First-principles data

Task: estimate the r2SCAN meta-GGA result for Li2Hg2PSb (No. 160).
Answer: volume 22.0 Å³ per atom